rearranged form of bare β-Ga2O3(010), then modified (O replaced by 2 Cl: 0.7 per nm²), recoil ejection of GaCl from the surface, kick along the outward normal to the group GaCl as a whole with ligands that it shared with its neighbours, which has 3 Ga-O and 1 Cl-Ga bonds to the surface and whose Ga lies 0.93 Å below the highest atom, 1.37 nm² cell at 0 K, one trajectory after a recoil of 10.31 eV, the departing fragment being the kicked atoms with any ligands that hung on them, less any that have broken away by r2SCAN molecular dynamics -> peak force opposing the fragment's departure 5.13 eV/Å, elevation gain of the outgoing fragment where the pull-back force peaks 0.89 Å
GaAl3P4 [P-43m], interstitial C, an ordered alloy by HSE06 hybrid DFT (remark: a lower state may be missing; this method missed its lab check on levels) -> FWHM at 300 K of the luminescence from electron capture by a centre of charge +1 0.39 eV
SiH(CH3)3(a) → Si(CH3)3(a) + H(a) on the Mo(110) surface with a preadsorbed bromine density of 5.3 atoms/nm², in-plane cell area 1.12 nm² by r2SCAN+rVV10//rev-vdW-DF2 (remark: the same calculation in rev-vdW-DF2 missed its lab check on clean surfaces' barriers; the layer rearranges into a higher form than its reference, and a lower one may exist; the clean surface's value is doubtful; it binds differently on the clean surface) -> difference in gas-referenced transition-state energy between the covered and clean surfaces (covered − clean) -0.04 eV
homogeneous gas reaction in which PtCl2(CO) oxidatively adds Cl2 to afford PtCl4(CO) by transition-state theory with Eckart tunneling on ωB97M-V//ωB97X-D3(BJ) (remark: this method missed its lab check on rates; spin-contaminated; may be far slower at low pressure) -> base-10 logarithm of the high-pressure-limit probability of reaction per collision at 100 °C -9.9, base-10 logarithm of the high-pressure-limit probability of reaction per collision at 200 °C -8.8, base-10 logarithm of the high-pressure-limit probability of reaction per collision at 300 °C -8.0, base-10 logarithm of the high-pressure-limit probability of reaction per collision at 400 °C -7.5
a-In–Ga–Zn–O with cation ratio In:Ga:Zn = 3:1:1, O atom (bonded to 3 In and 1 Zn; 3.03 Å from the defect) at an O vacancy holding two H (charge 0; as two H on metals; the missing O was bonded to 3 In and 1 Zn; nearest metals In at 2.1 Å, In at 2.1 Å, Zn at 2.3 Å, In at 2.5 Å and Zn at 2.9 Å) by r2SCAN meta-GGA (remark: not checked against measurements; a learned potential made the glass; with the core hole its sign may differ) -> initial-state ΔBE(O 1s) vs. the O mean in the defect-free film -0.09 eV, O 1s binding energy shift without final-state effects, relative to the same atom in the absence of the defect 0.05 eV
CH3CH2I(ads) → CH3CHI(ads) + H(ads) on MeCp-covered Ir(111) (1.9 MeCp/nm²), in-plane cell area 1.61 nm² by harmonic transition-state theory on r2SCAN+rVV10//rev-vdW-DF2 (remark: the same calculation in rev-vdW-DF2 missed its lab check on clean surfaces' barriers; the barrier may be too high, as the path starts above the reactants' lowest state) -> lg(k_fwd/s⁻¹) at 200 °C 2.9, lg(k_fwd/s⁻¹) at 300 °C 4.6, lg(k_fwd/s⁻¹) at 400 °C 5.8, log10 kb (s⁻¹ per site, unit coverages) at 300 °C 1.4
α-cristobalite SiO2(101) with 4.9 single silanols per nm², reaction O-H* + VOCl3 → O-VCl3(OH)* (addition across a double bond), 1.63 nm² cell by transition-state theory on rev-vdW-DF2//r2SCAN+rVV10 (remark: not checked against measurements; a lower path may exist) -> log10 of the number of barrier crossings per second per free site from the gas at 1 Torr, 100 °C -8.0, log10 of the number of barrier crossings per second per free site from the gas at 1 Torr, 200 °C -6.3, log10 of the number of barrier crossings per second per free site from the gas at 1 Torr, 300 °C -5.2, log10 of the number of barrier crossings per second per free site from the gas at 1 Torr, 400 °C -4.5, base-10 logarithm of the rate constant (s⁻¹) at 100 °C, with the adsorbed state as the initial state 0.2, base-10 logarithm of the rate constant (s⁻¹) at 200 °C, with the adsorbed state as the initial state 2.6
O2 Ru1 [P42/mnm, no. 136], He bound to the O vacancy, 3 Ru and 1 O around the helium atom by r2SCAN meta-GGA (remark: not checked against measurements; run without spin, though r2SCAN would give the crystal moments; it has a very soft mode at the vacancy, so its vibrations are rough) -> ZPE-corrected binding energy of interstitial helium to the vacancy (positive for attraction) 1.53 eV
a-HfO2/a-In3GaZn2O8 stack, O atom (bonded to 4 Hf at 2.21 to 2.32 Å; 2.9 Å from the defect's centre; 3.2 Å into the amorphous HfO2 from the interface) at an O vacancy (charge +2; 0.4 Å into the amorphous HfO2 from the interface) in a stack by PBEsol ΔSCF on HSE06 geometries (remark: atoms' shifts narrowly missed their lab check; one small model of the interface; includes a wider rearrangement of the stack; atoms move off their sites) -> O 1s core-level shift relative to the same atom in the defect-free structure 0.27 eV, O 1s binding-energy shift excluding final-state screening, vs. the same atom with no defect 0.19 eV, final-state relaxation contribution to the O 1s BE shift vs. the same atom with no defect 0.08 eV
H/Si(110) at a coverage of one H on every top-layer Si atom, etch step (*Si)(*SiH)SiBr2 + Br2(g) → (*SiH)SiBr3 + *SiBr (Br2 breaking the Si-Si back bond; once the site has reacted with 1 HBr), simulation cell of 1.25 nm² by r2SCAN+rVV10 -> length of the shorter of the two Si-Br bonds formed, in the product 2.22 Å, Si-Br bond length formed in the reaction, product geometry, longer of two 2.26 Å
reaction Ru(acac)3* → Ru(CH3C(O)CC(CH3)O)(acac)2* + H* on Al-terminated RuAl(100) precovered with 14.9 Al per nm², 1.61 nm² cell, acac: acetylacetonate by optB88-vdW//rev-vdW-DF2 (remark: the same calculation in rev-vdW-DF2 missed its lab check on clean surfaces' barriers; the barrier may be far too high, as the path may not begin at the reactant's lowest pose; the layer is metastable; the barrier may be too low, as DFT didn't follow the whole path; it binds differently on the clean surface) -> difference in gas-referenced transition-state energy between the covered and clean surfaces (covered − clean) -0.52 eV
HfO2 (polar orthorhombic Pca2₁) doped with Gd on 6.25% of the cation sublattice and charge-balanced by vacancies on 1.56% of O sites, biaxially strained (0%) (001) film, single Hf30Gd2O63 SQS, coherent polarization reversal through the tetragonal structure by HSE06 on r2SCAN+rVV10 geometries (remark: 4f levels left out) -> theoretical band gap Eg (at the transition state) 5.26 eV
initially bare Rh(100), after adsorbing 27.9 H per nm², 1.15 nm² cell by r2SCAN+rVV10 (remark: its electronic state is in doubt; r2SCAN+rVV10's magnetism here may be an artefact) -> initial-state mean Bader charge of the surface rhodium atoms that go on to bond 4 added H -0.04 e, mean atoms-in-molecules (AIM) Bader charge after the modification for surface Rh having 4 added H in its coordination shell 0.12 e, mean interatomic distance, prior to modification, along the Rh–Rh back bonds that stay intact, for surface Rh binding 4 added H 2.650 Å, post-modification average Rh–Rh back-bond distance (unbroken bonds) at surface Rh sites with 4 added H 2.695 Å
bare cubic TaN(100), distorted, N atom (bonded to O, and to Ta of the surface) of intact adsorbed NO, coverage 0.65 per nm² by r2SCAN ΔSCF on r2SCAN+rVV10 geometries (remark: its lab check passed, but had no case like this; the thin slab distorts; the surface is metastable, as it has a lower form; the slab is probably too thin, so it may be 0.4 eV off; a bond of the surface opens) -> N 1s core-level binding energy (CLBE, Fermi-level reference, aligned to one measured peak) 397.62 eV, N 1s chemical shift referenced to the substrate's own N 1s line -0.80 eV, ΔBE_initial(N 1s) vs. substrate peak -0.86 eV, final-state term of ΔEB(N 1s) relative to the substrate peak 0.06 eV
MnCl2(10-14), top Mn atom (originally bonded to 5 Cl) carrying 1 OCH3 (the surface has 1 Cl fewer), 1.58 nm² cell by r2SCAN+rVV10 -> q_Bader(Mn) 1.43 e, total ligand charge by Bader partitioning -0.73 e, Δz of the Mn atom (positive outward) -0.07 Å, shortest Mn-surface bond distance, d_min 2.41 Å, remaining back-bond count of the Mn atom to the surface 4
gas-phase insertion Al(CH3CH(CH3)O)(CH3)2 + SiHCl → Al(CH3CH(CH3)O)(SiHClCH3)(CH3) by ωB97X-D3(BJ) -> bond length r(Al–C) (reactant 1, reacting bond) 1.95 Å, Mayer's bond order for the reacting aluminum-carbon bond in the first-listed reactant 1.08, Hirshfeld stockholder charge of the first reactant's aluminum atom 0.61 e
Al1 Sc1 [Pm-3m, no. 221], Co substituting for Al by RPBE on r2SCAN geometries (remark: not checked against measurements) -> Co impurity formation energy, referenced to bulk Co and bulk Al 0.14 eV
rearranged form of amorphous HfO2 with F, recoil ejection of HfF from the surface, kick along the outward normal to the group HfF as a whole, which has 2 Hf-O and 3 Hf-F bonds to the surface and whose Hf lies 1.90 Å below the highest atom, 1.19 nm² cell at 0 K by r2SCAN meta-GGA (remark: a learned potential made the glass) -> mean Bader charge on the bonded O neighbors before the kick -1.27 e
ZrO2 (polar orthorhombic Pca2₁) doped with Nd on 6.25% of the cation sublattice and charge-balanced by vacancies on 1.56% of O sites, biaxially strained (+2%) (111) film, single Zr30Nd2O63 SQS, coherent polarization reversal through the tetragonal structure by DFT-LDA (remark: not checked against measurements; probably an upper bound; the tetragonal structure is distorted) -> ΔEsw (switching barrier) 24.9 meV per formula unit
bare zinc-blende ZnS(110), C atom (bonded to O and 2 C; one of 2 alike) of intact adsorbed acetylacetone (enol), coverage 0.82 × 10¹⁴ cm⁻² by r2SCAN ΔSCF on r2SCAN+rVV10 geometries (remark: not checked against measurements; less sure, as electrons probably drifted into a level that the hole pulls down) -> core-level C 1s binding-energy shift relative to C bonded to O and 2 C in gaseous Hacac, C-O 1.25 Å, C-C 1.43 to 1.50 Å 0.08 eV, final-state (screening) part of the C 1s shift (relative to C bonded to O and 2 C in gaseous Hacac, C-O 1.25 Å, C-C 1.43 to 1.50 Å) -1.70 eV
In1 P1, In-on-P antisite defect, charge +3, spin 1/2, about Cs symmetry, nucleus: In with 4 P at 2.54 to 2.58 Å, 6.51 Å from the atom with the most spin, mean of 2 alike by HSE06 hybrid DFT (remark: this charge is never the stable one) -> spin-up minus spin-down electron count in the atom's Voronoi cell 0.004 electrons, atomic s spin population ρs (PAW sphere) 0.001 electrons, site-projected net spin of p character (PAW sphere) 0.003 electrons, d-orbital spin population in the atom's PAW sphere 0.002 electrons
a-In–Ga–Zn–O with cation ratio In:Ga:Zn = 1:1:4, Zn atom (bonded to 4 O and 1 H; to 4 O without the defect; 1.70 Å from the defect) at an O vacancy with one H 4.2 Å away (charge -1; as H on metal; the missing O was bonded to 4 Zn; the metals nearest to the vacant site are Zn at 1.5 Å, Zn at 1.7 Å, In at 2.1 Å, Zn at 2.7 Å and Zn at 3.3 Å) by r2SCAN meta-GGA (remark: such values missed their lab check; a learned potential made the glass; it may ionize in a larger cell; metals trap two of the electrons, and in HSE06 such forms are almost never as stable as charge +1) -> zinc-67 quadrupolar coupling C_Q 8.4 MHz, ηQ 0.66
the gas-phase protolysis Ga(C2H5)3 + CH3C(O)OH → Ga(CH3C(O)O)(C2H5)2 + C2H6 by transition-state theory with Eckart tunneling on PBE0-D3(BJ)//ωB97X-D3(BJ) (remark: the same calculation in ωB97M-V missed its lab check on rates; overstated, as the saddle lies below the reactants) -> log10 k_HPL at 100 °C (k in cm³/molecule/s) -10.1, log10 k_HPL at 200 °C (k in cm³/molecule/s) -11.2, log10 k_HPL at 300 °C (k in cm³/molecule/s) -11.9, log10 k_HPL at 400 °C (k in cm³/molecule/s) -12.4
pristine aluminum (111) substrate, Si atom (bonded to 3 Cl and Si) of intact adsorbed Si2Cl6, coverage 0.91 × 10¹⁴ cm⁻² by r2SCAN+rVV10 (remark: partly dissociated, with a bond stretched by over 18%; at best metastable, as a reacted form is lower) -> minimum bond distance r_min(Si–Cl) 2.04 Å, longest Si–Cl bond length 2.06 Å, length of the Si–Si bond 2.39 Å, height z (z = 0 at the top heavy atom of the adsorbate-free surface) 4.0 Å
pristine copper (100) substrate, F atom (bonded to 2 Cu of the surface; one of 2 alike) of reacted XeF2 (split into Xe (on Cu) and 2 × F (on Cu)), coverage 0.99 × 10¹⁴ cm⁻² by PBEsol ΔSCF on r2SCAN+rVV10 geometries (remark: not checked against measurements; other products may be lower) -> F 1s BE shift (after adding the work function of the surface without adsorbates, reference: F attached to Xe in XeF2 vapor) -3.85 eV
amorphous InGaZnO4 with a surface OH density of 6.9 nm⁻², band of the skeletal bend at C bonded to three C and N (mixed with the skeletal bend at SiH2 bonded to N and O; the 3rd highest in wavenumber of 3 such; one mode per cell) at the reacting site before the step O-SiH2(NHtBu)* + H2O → O-SiH2(OH)* + tBuNH2 (earlier: SiH2(NHtBu)2 binds at O-H and loses NHtBu as tBuNH2), in-plane cell area of 1.2 nm² by DFT (PBEsol) (remark: not checked against measurements; one small patch, and a learned potential made the glass) -> IR intensity per cell with the field normal to the surface 0.2 km/mol
elementary step SiH(CH3)3(ad) → Si(CH3)3(ad) + H(ad) on acac-modified Ru(0001) (ligand density 2.5 nm⁻²), 1.59 nm² cell, acac: acetylacetonate by harmonic transition-state theory on r2SCAN+rVV10//rev-vdW-DF2 (remark: the same calculation in rev-vdW-DF2 missed its lab check on clean surfaces' barriers; the barrier may be far too high, as the top wasn't joined to the reactant; no saddle, as the path falls straight to the products; may be too fast, as any rise to the separated fragments isn't counted) -> lg(k_fwd/s⁻¹) at 200 °C 10.1, lg(k_fwd/s⁻¹) at 300 °C 10.3, lg(k_fwd/s⁻¹) at 400 °C 10.5
InAl3As4 [P-43m], Ta on Al's site, an ordered alloy by DD-RSH-CAM -> maximum stable charge state 2 e
a-InGaO (In:Ga = 1:5), O atom (neighbours Ga at 1.86 Å (which has 4 O), Ga at 1.87 Å (4 O), In at 2.17 Å (6 O)), quenched structure 8, no defects, broadening of 1 eV, energy axis shifted so the ZnO peak matches experiment by LAK with a full core hole on r2SCAN geometries (remark: not checked against measurements; a learned potential made the glass) -> absolute height of the 1st of 4 peaks in the oxygen K-edge absorption spectrum 0.95 Mb, X-ray absorption cross-section σ at the 2nd of 4 O K-edge peaks 0.99 Mb, photoabsorption cross-section σ at the 3rd of 4 O K-edge peaks 0.38 Mb, σ_peak (O K-edge, peak 4 of 4) 0.32 Mb
pristine platinum (111) substrate, Mo atom (in Cl3MoO; bonded to O and 3 Cl, and to Pt of the surface) of the adsorbed product of the step MoOCl4 → MoOCl3* + Cl*, coverage 0.94 × 10¹⁴ cm⁻² by RPBE ΔSCF on r2SCAN+rVV10 geometries (remark: its lab check passed, but had no case like this; the program warned about the relaxation's electronic state; its calibration, in a metal, may not carry over; the product may have lower forms; about the mean of a spin-split line; less sure for a transition metal in a compound) -> Mo 3d5/2 core-level binding energy (CLBE, Fermi-level reference, aligned to one measured peak) 229.20 eV
gas-phase dissociation Mo(C2Me2)(CO)5⁺ → Mo(CO)5⁺ + MeC≡CMe, C2Me2: 2-butyne by ωB97M-V//ωB97X-D3(BJ) (remark: not checked against measurements; far from the other functionals) -> ΔE of dissociation at 0 K 2.01 eV
pristine cobalt (0001) substrate, C atom (bonded to H, O and C, and to Co of the surface) of intact adsorbed butanal, coverage 1.19 × 10¹⁴ cm⁻² by RPBE ΔSCF on r2SCAN+rVV10 geometries (remark: not checked against measurements) -> core-level C 1s binding-energy shift (relative to C bonded to H, O and C in gaseous butanal, after adding the adsorbate-free surface's work function) -3.90 eV